Computed values

When Li5PbNb2O8 (lithium lead niobium oxide) [P2] (close dopant pair) is calculated with HSE06 hybrid DFT (remark: doubtful: it includes the strain energy of another functional's geometry), the pair binding energy (negative = bound) is -1.959 eV.
We ran r²SCAN+rVV10 on Cr15Sb [I41/amd] (far pair) (remark: doubtful: it includes the strain energy of another functional's geometry) and found that its pair binding energy (negative = bound) is 0.425 eV.
When Sb12P2Se14Te7 [R3] (dopants on mutually distant sites) is calculated with r²SCAN+D3(BJ), the pair binding energy (negative = bound) is 0.159 eV.
When Sr4Mg2In6Al7Cd [C2] (close dopant pair) is calculated with DFT (PBEsol) (remark: doubtful), the pair binding energy (negative = bound) is 0.063 eV.
We ran PET-MAD-S 1.6 (machine-learned potential) on TaMo3Se7Cl [Amm2] (close pair) (remark: doubtful: it includes the strain energy of another functional's geometry) and found that its pair binding energy (negative = bound) is 0.187 eV.
We ran DFT (PBEsol) on Hf8AgAu7In8 intermetallic [Fmm2] (close dopant pair) and found that its pair binding energy (negative = bound) is 0.000 eV.
When V4SO7 [Imm2] (intermediate pair configuration) is calculated with MACE-MPA-0 (machine-learned potential), the pair binding energy (negative = bound) is -0.839 eV.
We ran HSE06 hybrid DFT on Sc7TaAg4Zn4 intermetallic [C2/m] (dopants on mutually distant sites) (remark: doubtful: it includes the strain energy of another functional's geometry) and found that its pair binding energy (negative = bound) is -0.021 eV.
When Mg8C8GeN15 [C2/m] (dopants on mutually distant sites) is calculated with HISS (remark: doubtful: it includes the strain energy of another functional's geometry), the pair binding energy (negative = bound) is -0.654 eV.
We ran HSE12s on Mg2FeCu7In2 intermetallic [Cmm2] (close dopant pair) (remark: doubtful: it includes the strain energy of another functional's geometry) and found that its pair binding energy (negative = bound) is -0.175 eV.
When In7GeN6As2 [P1] (intermediate pair configuration) is calculated with HSE06 hybrid DFT (remark: doubtful: it includes the strain energy of another functional's geometry), the pair binding energy (negative = bound) is 0.198 eV.
We ran DFT (PBEsol) on Ge23Se [P1] (intermediate pair configuration) (remark: doubtful: the cells may differ in a second way, such as a distortion that only some of them made, so their differences needn't come from the stated change) and found that its pair binding energy (negative = bound) is -0.240 eV.